Compound  Symmetry  Method  Result
Mg3Ni8Sn  R3m  r2SCAN meta-GGA  average Bader volume per Mg atom 5.5 Å3; average Bader volume per Ni atom 15.0 Å3; average Bader volume per Sn atom 19.1 Å3
TiNi4Ge (titanium nickel germanide)  C2/m, no. 12  r2SCAN meta-GGA  average Bader volume per Ti atom 8.9 Å3; average Bader volume per Ni atom 11.8 Å3; average Bader volume per Ge atom 13.7 Å3
YZrSn  P4/nmm  r2SCAN meta-GGA  average Bader volume per Y atom 18.1 Å3; average Bader volume per Zr atom 21.4 Å3; average Bader volume per Sn atom 39.4 Å3
intermetallic LiRhSn4  I4/mcm, no. 140  r2SCAN meta-GGA  average Bader volume per Li atom 3.5 Å3; average Bader volume per Rh atom 21.1 Å3; average Bader volume per Sn atom 25.2 Å3
Rb2SiO3  P21/c  r2SCAN meta-GGA  average Bader volume per Rb atom 26.3 Å3; average Bader volume per Si atom 2.9 Å3; average Bader volume per O atom 18.5 Å3
Ca3Lu4O9 (calcium lutetium oxide)  R3, no. 146  r2SCAN meta-GGA  average Bader volume per Ca atom 12.8 Å3; average Bader volume per Lu atom 12.0 Å3; average Bader volume per O atom 15.9 Å3
intermetallic Y11Co4Al9  Cmmm, no. 65  r2SCAN meta-GGA  average Bader volume per Y atom 17.0 Å3; average Bader volume per Co atom 22.0 Å3; average Bader volume per Al atom 27.2 Å3
intermetallic MnPt5  P4/mmm, no. 123  r2SCAN meta-GGA  average Bader volume per Mn atom 9.9 Å3; average Bader volume per Pt atom 16.1 Å3